Computed values

Q: What does SevenNet-l3i5 (machine-learned potential) give for Hg1 Mn5 Se3 Te3 (P3m1)?
A: The ΔH_f is -0.22 eV atom⁻¹.

Q: What does PET-OMat-S (machine-learned potential) give for As5 B3 In4 N2 (R3m)?
A: The ΔH_f is 0.24 eV atom⁻¹.

Q: What does PET-OMat-S (machine-learned potential) give for Ru2Cu4Al5In3 (C2)?
A: The ΔH_f is -0.14 eV atom⁻¹.

Task: estimate the r2SCAN meta-GGA result for Al1 As1 S2 (P2/c).
Answer: ΔH_f -0.63 eV atom⁻¹

Q: What does BLYP give for Cr1 S4 V4 (I4/m) (remark: doubtful: it includes the strain energy of another functional's geometry)?
A: The ΔH_f is -0.80 eV atom⁻¹.

Task: estimate the r2SCAN meta-GGA result for ordered Al₀.₂₅In₀.₇₅S (C2/m) (Cm-ordered, unlike-pair fraction 50%) (remark: doubtful: it includes the strain energy of another functional's geometry).
Answer: ΔH_f -0.77 eV atom⁻¹

Task: estimate the DFT-LDA result for Mo1 P2 V1 (P-3m1) (remark: doubtful: it includes the strain energy of another functional's geometry).
Answer: ΔH_f -0.82 eV atom⁻¹

Task: estimate the DFT-LDA result for As1 Ge1 La4 Te2 (P2/m) (remark: doubtful: it includes the strain energy of another functional's geometry).
Answer: ΔH_f -1.46 eV atom⁻¹

Task: estimate the GAM result for Cd2 Ge1 Sn1 Sr3 (C2/c) (remark: doubtful: it includes the strain energy of another functional's geometry).
Answer: ΔH_f -0.08 eV atom⁻¹

Q: What does rVV10 give for Nb1 Rh3 (P6₃/mmc)?
A: The ΔH_f is -0.49 eV atom⁻¹.

Task: estimate the PET-OMat-S (machine-learned potential) result for Sb4SSe5 (C2/m).
Answer: ΔH_f -0.20 eV atom⁻¹

Q: What does DFT (PBEsol) give for ordered In₀.₆Ga₀.₄Sb (I-4m2)?
A: The ΔH_f is -0.08 eV atom⁻¹.

Q: What does BEEF-vdW give for Hf2ZrMoSe8 (C2/m) (remark: doubtful: it includes the strain energy of another functional's geometry)?
A: The ΔH_f is -1.02 eV atom⁻¹.

Q: What does HSE06 hybrid DFT give for Ag3 Sr1 (P6₃/mmc)?
A: The ΔH_f is -0.19 eV atom⁻¹.

Q: What does r2SCAN meta-GGA give for Hf3 S6 Se2 Ti1 (R-3m)?
A: The ΔH_f is -1.67 eV atom⁻¹.

Q: What does r2SCAN meta-GGA give for Co1 Ni1 Y2 (P4/mmm)?
A: The ΔH_f is -0.24 eV atom⁻¹.

Task: estimate the DFT (PBEsol) result for TaNbBiO7F (Amm2).
Answer: ΔH_f -2.18 eV atom⁻¹

Q: What does PET-MAD-S 1.6+D3(BJ) (machine-learned potential) give for C₁₀H₄N₄S₄ (P2₁/c)?
A: The ΔH_f is 0.09 eV atom⁻¹.

Task: estimate the vdW-DF result for Sn2Zr2Se7Te (Pm) (remark: doubtful: it includes the strain energy of another functional's geometry).
Answer: ΔH_f -0.77 eV atom⁻¹

Q: What does SevenNet-l3i5 (machine-learned potential) give for Ag3 F1 S3 Te1 (R3m)?
A: The ΔH_f is -0.32 eV atom⁻¹.

Task: estimate the DFT (PBEsol) result for Cd1 S5 Se1 Zn5 (P3m1).
Answer: ΔH_f -0.74 eV atom⁻¹

Task: estimate the SevenNet-l3i5 (machine-learned potential) result for S4 Se2 Ta1 V2 (P3m1) (remark: doubtful: it includes the strain energy of another functional's geometry).
Answer: ΔH_f -0.80 eV atom⁻¹

Task: estimate the r2SCAN meta-GGA result for LaPt2GeSb (P4/nmm).
Answer: ΔH_f -1.05 eV atom⁻¹

Task: estimate the TPSS result for Ag1 Cu1 Pd4 Sn2 (P4/nmm) (remark: doubtful: it includes the strain energy of another functional's geometry).
Answer: ΔH_f -0.45 eV atom⁻¹

Task: estimate the RPA@r2SCAN result for Mo1 N4 Zr4 (I4/m).
Answer: ΔH_f -1.50 eV atom⁻¹

Q: What does r2SCAN+rVV10 give for CuTaF6 (C2/m)?
A: The ΔH_f is -2.90 eV atom⁻¹.

Q: What does DFT (PBEsol) give for MgLu2S3 (P-3m1)?
A: The ΔH_f is -1.79 eV atom⁻¹.

Q: What does MACE-MPA-0 (machine-learned potential) give for Sb8 Ti3 Y5 (R-3m)?
A: The ΔH_f is -0.80 eV atom⁻¹.

Q: What does HSE06+D3(BJ) give for HfZr3Se6Te2 (P3m1) (remark: doubtful: it includes the strain energy of another functional's geometry)?
A: The ΔH_f is -1.40 eV atom⁻¹.

Task: estimate the PET-MAD-S 1.6+D3(BJ) (machine-learned potential) result for Mg1 Se1 Te3 Zn3 (R3m).
Answer: ΔH_f -0.78 eV atom⁻¹

Task: estimate the rev-vdW-DF2 result for Li2CaAsP (Fmm2) (Fmm2 order) (remark: doubtful: it includes the strain energy of another functional's geometry).
Answer: ΔH_f -0.85 eV atom⁻¹

Task: estimate the rev-vdW-DF2 result for Hf1 S6 Ti1 V1 (P3m1).
Answer: ΔH_f -1.36 eV atom⁻¹